First-principles data

glassy SiSrTaON (27.3 at.% Si, 7.3 at.% Sr, 3.9 at.% Ta, 41.2 at.% O and 20.3 at.% N) was studied in HSE06 (remark: a learned potential made the glass), where its theoretical electronic gap counting tail states equals 3.812 eV.